Simulation summary

MS-B86bl predicts that HfTaNb4N6 (P-6m2) has a DOS near E_F (about ±0.4 eV) of 0.234 states/eV per atom.
HISS gives a Ni_{Zn} center in cubic ZnIn7 intermetallic (Fm-3m) (sublattice concentration 1/4) a DOS near E_F (about ±0.4 eV) of 0.425 states/eV per atom.
DFT-PBEsol predicts that a (100) slab of orthorhombic HgSe (mercury selenide) (Pmmn) (film 6.5 angstroms in thickness) has an E_vac − E_VBM of 5.57 eV. In experiments on HgSe (F-43m), the ionisation energy is 5.8 eV (photoelectric threshold).
DFT-r2SCAN predicts that an O_{N} center (site 2 of 2) in hexagonal Zr4InN3 (zirconium indium nitride) (P63/mmc) (sublattice concentration 1/18) has a unit-cell edge length a of 3.263 Å, a lattice constant c of 25.55 Å, a ⟨d⟩ from the doped site to its 6 NNs of 2.322 Å and a per-atom volume change ΔV/V_0 of 0.015 %.
DFT-PBEsol gives monoclinic La4Zn4Si3Ge (C2) a heat of formation of -0.66 eV atom⁻¹.
DFT-PBEsol gives the (11-20) surface of Co3Al (P-6m2) (3.8 Å film) a DOS near E_F (about ±0.2 eV) of 1.387 states/eV per atom, a spin polarization near the Fermi level of -55.58 % and a maximum site-projected spin moment of 1.885 μB.
rigid-ion Morse (force field) predicts that orthorhombic BaSrSnO4 (barium strontium tin oxide) (Cmcm) has a G_H of 52.14 GPa, a polycrystalline Young's modulus (Hill) of 134.1 GPa, a maximum phonon frequency at Γ (simulation cell) of 835.3 cm^-1, a mixing enthalpy with respect to I4/mmm Ba2SnO4 and I4/mmm Sr2SnO4 of 8.948 meV atom⁻¹, a polycrystalline Poisson's ratio ν (Hill average) of 0.286 and an isotropic aggregate V_P of 5.317 km/s.
r²SCAN+SOC predicts that the (100) surface of Ta4AlSi (I422) (12.4 Å film) has a DOS near E_F (about ±0.2 eV) of 0.675 states/eV per atom.
AM05 predicts that a Si_{O} center (site 1 of 2) in 6H-BaFeO3 (sublattice concentration 1/18) (remark: doubtful: it includes the strain energy of another functional's geometry) has a ΔE_sub of 2.81 eV.
HSEsol predicts that orthorhombic Ag2In3Sn3 intermetallic (C222) has a V/N of 23.4 Å3/atom.
mBEEF predicts that a P_{Sb} center (next to 2 Al and 2 Ga) in orthorhombic Ga2AlSb3 (gallium aluminum antimonide) (Cmc21) (sublattice concentration 1/24) has a calculated largest spacing between adjacent energy levels near the Fermi level of 0.691 eV and a calculated E_LUMO − E_HOMO of 0.691 eV.
r²SCAN+D3(BJ)-ATM predicts that a (100) slab of tetragonal Cd2Hg2ZnTe5 (cadmium mercury zinc telluride) (I-4m2) (film 9.1 angstroms in thickness) (remark: doubtful: it includes the strain energy of another functional's geometry) has a surface energy of 0.30 J m⁻².